Crystal & Space group & System & Functional & Remark & Result & experiment \\
\hline
Mg$_2$NiO$_3$ & P$\bar{3}$m1 & neutral missing magnesium atom, 54-atom cell, from the pure elements & r2SCAN & doubtful & formation energy 6.47 eV & - \\
Si$_2$GeSn & Pmm2 & substitutional arsenic on the tin site (next to 2 Ge and 2 Sn), 1 in 8 & HSE06 & - & density of states N(E) averaged over approximately E$_F$ ± 0.4 eV 0.141 states/eV per atom & - \\
Sc$_7$As$_2$Te$_2$ & Imm2 & neutral missing tellurium atom (8-fold site), 33-atom cell & r2SCAN & doubtful: the average over energy may be far from the value at the Fermi level itself, and can even change the other way & density of states N(E) averaged over approximately E$_F$ ± 0.4 eV 0.901 states/eV per atom & - \\
wurtzite magnesium sulphide & - & (11$\bar{2}$0) slab, 18.1 Å film & HSEsol & - & calculated electronic band gap 4.41 eV & - \\
Li$_2$CdSiS$_4$ & I$\bar{4}$ & substitutional indium on the silicon site, 1 in 4 & HSE06 & - & calculated width of the largest electronic gap close to E$_F$ 4.035 eV; calculated HOMO-LUMO gap 0.000 eV & undoped Li2CdSiS4 (orthorhombic, Pmn21): band gap = 3.76 eV \\
Ag$_2$GeS$_3$ & P2$_1$/c & - & MACE-MPA-0 (machine-learned potential) & - & formation energy per atom -0.23 eV/atom & Ag2GeS3 (Cmc21): formation enthalpy = -198 kJ/mol (298 K, EMF) \\
ZrPd$_{14}$In & P4/mmm & neutral missing palladium atom (site 5 of 5), 32-atom cell & r2SCAN & - & mean radial displacement of the defect's first coordination shell (positive outward) -0.041 Å; max. displacement of host atoms 0.068 Å & - \\
BaPdAs & P$\bar{6}$m2 & - & r2SCAN & - & cell parameter a 4.356 Å; length of lattice vector c 4.786 Å; density 6.728 g/cm^3; ⟨d$_{NN}$⟩ 2.834 Å; minimum interatomic distance 2.515 Å & - \\